compound; symmetry; case; functional; remark; result
diamond-cubic Ge; Fd-3m; nitrogen-indium pair (NGe–InGe), at the measured lattice, charge -1, spin 1/2, about C3v symmetry, nucleus: Ge with 1 N at 2.06 Å and 3 Ge at 2.49 to 2.51 Å, with the most spin, mean of 3 alike; r²SCAN on HSE06 geometries; "the cell is far too small for this state; sensitive to the k-mesh; the isotropic part lacks core polarization"; "isotropic ⁷³Ge hyperfine coupling a -65.6 MHz; axial ⁷³Ge hyperfine coupling b (A∥ = a + 2b) -2.15 MHz"
zinc blende Al0.75Sc0.25N with C on 4.17% of the anion sites and O on 4.17% of the anion sites; -; no applied stress, one SQS realization with cell contents Al36Sc12C2N44O2; DFT (PBEsol); not checked against measurements; lattice constant a 4.501 Å
diamond cubic Si; -; nitrogen-bismuth pair (N_i–Bi_Si), most stable geometry for each charge state; hybrid DFT (HSE06); -; "transition level above the valence band top at a hydrostatic volume change of -1.5% (+1/0) 0.366 eV; transition level above the valence band top at a hydrostatic volume change of +1.5% (+1/0) 0.349 eV; transition level above the valence band top at -2% biaxial strain in the (001) plane in the most favourable orientation (+1/0) 0.490 eV; transition level above the valence band top at +2% biaxial strain in the (001) plane in the most favourable orientation (+1/0) 0.256 eV; transition level above the valence band top at -1% strain under uniaxial stress along [110] in the most favourable orientation (+1/0) 0.348 eV; transition level above the valence band top at +1% strain under uniaxial stress along [110] in the most favourable orientation (+1/0) 0.309 eV"
F_O defect in a-In-Ga-Zn-O with a cation ratio of In:Ga:Zn = 10:1:1; -; O site originally coordinated by four In atoms at 2.11, 2.18, 2.20 and 2.44 Å; HISS; "a learned potential made the glass; not checked against measurements; one site in one model"; Fermi level, counted upwards from the conduction band minimum, at which the ion takes two electrons and parts into a neutral O vacancy and a distant ion (charge +1) 0.82 eV
alpha-quartz SiO2; P3221; fluorine-hafnium pair (F_i–Hf_Si), spin state with total moment 0 μB for defect charge +1 and 1 μB for defect charge 0, metastable form of the defect at charge +1; DFT (r2SCAN); "the same atoms are lower as another defect; one charge would lose its carrier to a band"; "mass-weighted displacement ΔQ between the charge states (+1/0) 5.92 amu^½ Å; largest displacement of an atom between the charge states (+1/0) 0.89 Å"
gas-phase dissociative electron attachment e⁻ + ScCp2Br → ScCp2 + Br⁻; -; -; ωB97M-V//ωB97X-D3(BJ); not checked against measurements; thermochemical threshold energy at 0 K 1.03 eV
the reaction RhF6* → RhF5* + F* on Rh(111) precovered with 15.9 Zn per nm²; -; 1.01 nm² cell; rev-vdW-DF2; "this method missed its lab check on clean surfaces' barriers; it binds differently on the clean surface; further bonds break past the saddle"; energy of the transition state less that on the clean surface, both relative to the gas -1.22 eV
ordered AlSb0.75As0.25; P-43m; palladium-for-aluminum substitution (PdAl), ordered alloy, elemental reference states for all atomic chemical potentials; rev-vdW-DF2 with HSE06 band edges; not checked against measurements; "formation energy with Fermi level in mid gap 1.54 eV; most stable charge with Fermi level in mid gap 0.00 e"
gas-phase silylation Sc(Me-amd)Cp2 + Si2H6 → Sc(SiH3)Cp2 + SiH3N(C(CH3)(NCH3))(CH3); -; Me-amd: N,N'-dimethylacetamidinate; r²SCAN-D4//ωB97X-D3(BJ); not checked against measurements; reaction enthalpy at 298 K 139.4 kJ/mol
atomic chlorine (one atom) on free-standing perfect graphene; -; -; RPBE-D3(0) on r²SCAN+rVV10 geometries; "r2SCAN+rVV10 missed the one such barrier measured; bonds of the sheet break open; partly strain, at r2SCAN+rVV10's lattice constant"; "energy relative to the free atom (at the transition state for passing through) 11.86 eV; energy relative to ½ Cl2 (at the transition state for passing through) 13.15 eV"
hydrogen-passivated silicon (001) 2×1 surface at +1.5% strain parallel to the surface; -; neutral Te atom on Si's site, 2.44 nm² surface cell; r²SCAN+rVV10; this method missed its lab check; segregation energy from the ninth atomic layer to the top atomic layer, with that site's H gone to the gas as ½ H2 (negative if favourable) -1.54 eV
zircon-type HfSiO4; -; yttrium-phosphorus pair (YHf–PSi), charge +1, spin 1/2, about Cs symmetry, nucleus: O with 1 Si at 1.59 Å, 1 Hf at 2.12 Å and 1 Y at 2.35 Å, 2.52 Å from the atom with the most spin; hybrid DFT (HSE06); -; "isotropic ¹⁷O hyperfine coupling a -1.22 MHz; axial ¹⁷O hyperfine coupling b (A∥ = a + 2b) -5.16 MHz; quadrupole coupling eQVzz/h of ¹⁷O -3.06 MHz; field-gradient asymmetry η 0.01; net spin on the atom (in its Voronoi cell) 0.029 electrons; net p spin on the atom (in its PAW sphere) 0.026 electrons"
ZrO2; P21/c; baddeleyite-type, a < b < c setting, β = 99°, relaxed (pure) shear on the (110)[001] slip system; RPBE; -; "true shear stress (at 1.4% shear strain) 0.89 GPa; true shear stress (at 3.5% shear strain) 2.18 GPa; true shear stress (at 7% shear strain) 4.09 GPa; true shear stress (at 8.8% shear strain) 4.77 GPa; true shear stress (at 10.5% shear strain) 5.13 GPa; true shear stress (at 11% shear strain) 5.15 GPa"
vacancy-compensated Ho-doped HfO2 (monoclinic, P21/c) with 6.25% Ho on cation sites and 1.56% vacancies on O sites; -; no applied stress, one SQS realization with cell contents Hf30Ho2O63; r²SCAN+rVV10; -; "mean Bader charge of Ho 2.20 e; mean Bader charge of Hf 2.72 e; mean Bader charge of O -1.36 e"
amorphous In-Ga-Zn oxide (In:Ga:Zn = 3:2:1); -; "In atom (neighbours O at 2.12, 2.14, 2.16, 2.18, 2.19 and 2.19 Å; nearest metal Ga at 2.95 Å), defect-free, quenched sample 3"; HSE06 ΔSCF on r²SCAN geometries; "not checked against measurements; a learned potential made the glass"; core-level In 3d binding-energy shift (relative to its element's mean in the defect-free film) -0.52 eV
Sn_2/O-TiN(111) (full O layer on the next N sites); -; unreacted adsorbed state; r²SCAN+rVV10; "this method missed its lab check; the heaped form may be barely stable, or a saddle; an idealized termination"; energy of the heaped or upright form less the flat-lying form 1.33 eV